First-principles data

Task: estimate the HSE06 result for near-interface O interstitial in HfSiO4/Si(001) (0.8 Å into the Si from interface 2, the lower (001) face of Si against HfSiO4, bonded to 2 Si at charge 0, bonded to 1 Hf + 1 Si at charge -2) (remark: one site in one model; its depth differs with its charge; this method missed its lab check).
Answer: Fermi-contact term A_iso for Si-29, atom of highest spin density, q = -1 -355.3 MHz

Q: What does HSE06 give for a C dangling bond (backed by three Si, a C adatom over a second-layer C) with P in place of the C near the interface of SiO2 on the polar faces of 4H-SiC (0.4 Å into a-SiO2 from interface 1, SiO2/4H-SiC(0001) (Si face)) (remark: one site in one model; this method missed its lab check)?
A: The Fermi-contact term A_iso for Si-29, atom of highest spin density, q = -1 is -776.2 MHz.

Q: What does HSE06 give for V_Si near the Si2N2O/Si(001) interface (Δz = 5.0 Å into Si from interface 2, site with coordination 4 (all Si)) (remark: one site in one model; its rebonding leaves an atom further out short of a bond; this method missed its lab check)?
A: The Fermi-contact term A_iso for Si-29, atom of highest spin density, q = +1 is -245.7 MHz.

Q: What does HSE06 give for N_Si + H near the HfO2/Si(001) interface (1.8 Å below the upper HfO2/Si(001) interface (interface 1), in the Si) (remark: one site in one model; the passivant doesn't stay bonded at the defect; this method missed its lab check)?
A: The Fermi-contact term A_iso for Si-29, atom of highest spin density, q = +1 is -232.7 MHz.

Task: estimate the HSE06 result for a Ge vacancy near the interface of pseudomorphic Si0.5Ge0.5 on Si(001) (7.7 Å from interface 1 on the Si0.5Ge0.5 side, at a site with 3 Ge and 1 Si nearest neighbours) (remark: one site in one model; this method missed its lab check).
Answer: Fermi-contact term A_iso for Si-29, atom of highest spin density, q = -1 -447.7 MHz

Task: estimate the HSE06 result for a Ge vacancy near the interface of SiO2 on relaxed Si0.25Ge0.75(001) (3.3 Å into the Si0.25Ge0.75 from interface 2, at a site bonded to 3 Ge + 1 Si) (remark: one site in one model; this method missed its lab check).
Answer: Fermi-contact term A_iso for Si-29, atom of highest spin density, q = -1 -317.3 MHz